amorphous InGaZnO4 (a-InGaZnO4), Zn atom (neighbours O at 1.90, 2.02, 2.03, 2.15 and 2.35 Å; nearest metal Zn at 2.72 Å; 3.85 Å from the defect) at interstitial H (charge 0; as H on metal; nearest metals Zn at 1.7 Å, Ga at 2.2 Å, Zn at 2.8 Å, Ga at 2.8 Å and Ga at 3.0 Å) / r2SCAN (remark: a learned potential made the glass; this form is never the stable one in HSE06) / s-like net spin within the atom's PAW radius -0.001 electrons / p-electron spin moment of the atom within its PAW sphere -0.001 electrons / local d spin magnetization in the PAW sphere 0.004 electrons